First-principles data

With r2SCAN meta-GGA, we obtain for ZnPtO$_3$ (No. 148) a nearest neighbours (Zn–O) of 1.98 Å and a nearest neighbours (Pt–O) of 2.01 Å.